Computed values

| Formula | Space group | Case | Functional | Surface formation energy [J/m2] |
|---|---|---|---|---|
| LuFe4Ge2 | Pnnm | (130) surface | DFT-r2SCAN | 1.76 |